Simulation summary

Task: estimate the r²SCAN result for a (010) film of Cu2SnS3 (about 11 Å thick (on the ordered crystal's own axes), with Te for the outermost S).
Answer: workfunction 4.07 eV

Q: What does r2SCAN-L give for the (10-11) hexagonal Au3Cu surface (space group P6_3/mmc) (t_film = 10.1 Å)?
A: The workfunction is 4.70 eV.

Task: estimate the BEEF-vdW result for the (010) orthorhombic Zr5TiZn6 surface (space group Cmmm) (t_film = 13.8 Å).
Answer: workfunction 4.08 eV

Q: What does vdW-DF-cx give for the (10-10) hexagonal Hf3RhAu2Al3 surface (space group P-62m) (t_film = 5.8 Å)?
A: The workfunction is 3.23 eV.

Task: estimate the HSE result for the (110) tetragonal Pt5Ag surface (space group P4/mmm) (t_film = 7.8 Å).
Answer: workfunction 5.36 eV

Q: What does r2SCAN+SOC give for the (001) monoclinic WP4 surface (space group C2/c) (t_film = 10.9 Å)?
A: The workfunction is 5.06 eV.

Task: estimate the DFT-LDA result for Sb(Se) (next to 1 Mo and 2 Ti) in a sheet of Ti2ZrMoSe8 (sublattice concentration 1/16) (remark: doubtful).
Answer: workfunction 5.46 eV

Task: estimate the DFT-LDA result for the (010) surface of ZrMoN2 (space group Pnma) (4.5 Å film).
Answer: workfunction 3.51 eV

Task: estimate the GGA-PBEsol result for the (010) surface of PdSnS (space group Pca21) (12.2 Å film).
Answer: workfunction 4.14 eV

Task: estimate the MS-B86bl result for the (010) orthorhombic YScIr surface (space group Pnma) (t_film = 12.7 Å).
Answer: workfunction 3.07 eV

Task: estimate the r2SCAN+SOC result for the (100) orthorhombic Pd3In2Sb surface (space group Cmcm) (t_film = 12.2 Å).
Answer: workfunction 4.35 eV

Q: What does HSE give for a (110) surface slab of IrRh4 (parent-cubic {210} orientation, thickness of about 8 Å, with replacement of the outermost rhodium by copper)?
A: The workfunction is 4.68 eV.

Q: What does TASK give for the (100) tetragonal La2Au2Ga surface (space group P4/mbm) (t_film = 3.9 Å)?
A: The workfunction is 2.96 eV.

Task: estimate the r²SCAN result for the (10-10) trigonal La2Ir surface (space group P-3m1) (t_film = 3.6 Å).
Answer: workfunction 2.95 eV

Task: estimate the HSEsol+SOC result for the (110) cubic WRuGe2 surface (space group Fm-3m) (t_film = 8.6 Å).
Answer: workfunction 4.54 eV

Task: estimate the GGA-PBEsol result for the (110) monoclinic FeCo4Ni8 surface (space group C2/m) (t_film = 9.5 Å).
Answer: workfunction 4.63 eV

Task: estimate the optB88-vdW result for the (10-10) hexagonal Y3RhIn2Al3 surface (space group P-62m) (t_film = 12.3 Å).
Answer: workfunction 3.68 eV

Q: What does BEEF-vdW give for a sheet of VSn3SSe7 (space group Cm) (1 layer) (remark: doubtful)?
A: The workfunction is 5.84 eV.

Q: What does GGA-PBEsol give for the (110) monoclinic Sc3Te2Se2 surface (space group C2/m) (t_film = 7.4 Å)?
A: The workfunction is 4.18 eV.

Task: estimate the r²SCAN result for the (100) surface of AuCu2Zn (space group I4/mmm) (3.8 Å film).
Answer: workfunction 4.68 eV

Task: estimate the vdW-DF-C09 result for the (100) monoclinic AgAl surface (space group C2/m) (t_film = 12.2 Å).
Answer: workfunction 4.26 eV

Q: What does GGA-PBEsol give for the (10-10) hexagonal Ru4Pt surface (space group P6_3/mmc) (t_film = 4.7 Å)?
A: The workfunction is 5.17 eV.

Q: What does r2SCAN+rVV10 give for the (110) tetragonal NiAu4Cu5 surface (space group P4/mmm) (t_film = 8.2 Å)?
A: The workfunction is 5.00 eV.

Task: estimate the r2SCAN+SOC result for the (001) orthorhombic Au3In surface (space group Pmmn) (t_film = 10.3 Å).
Answer: workfunction 4.92 eV

Q: What does GGA-PBEsol give for a (111) film of Mg8SiSn3 (about 12 Å thick, with Cd for the outermost Mg)?
A: The workfunction is 3.94 eV.

Task: estimate the r²SCAN result for the (101) tetragonal Hf4SiP surface (space group P4/mcc) (t_film = 4.0 Å).
Answer: workfunction 3.51 eV

Q: What does HSE give for the (100) tetragonal YPdAuAg surface (space group I-4m2) (t_film = 4.2 Å)?
A: The workfunction is 3.93 eV.

Task: estimate the DFT-LDA result for the (111) cubic CuSn2 surface (space group Fm-3m) (t_film = 11.1 Å).
Answer: workfunction 4.32 eV

Task: estimate the r²SCAN result for the (100) surface of NiZrP2 (space group P4/nmm) (3.6 Å film).
Answer: workfunction 4.49 eV

Task: estimate the GGA-PBEsol result for the (110) surface of TaIr (space group P4/mmm) (6.0 Å film).
Answer: workfunction 4.79 eV

Q: What does GGA-PBEsol give for the (11-20) surface of MnPtGe (space group P-6m2) (8.5 Å film)?
A: The workfunction is 4.70 eV.

Q: What does GGA-PBEsol give for the (110) tetragonal Al2GeS surface (space group I-42d) (t_film = 5.9 Å)?
A: The workfunction is 4.88 eV.